With r²SCAN, we obtain for Ga₂Cu₂ZrHf (P-6m2) (P-6m2 chemical order, 75% hetero-pairs) (remark: doubtful: the cells may differ in a second way, such as a distortion that only some of them made, so their differences needn't come from the stated change) an E − E(P-6m2 order, 50% unlike pairs) of -13.02 meV atom⁻¹.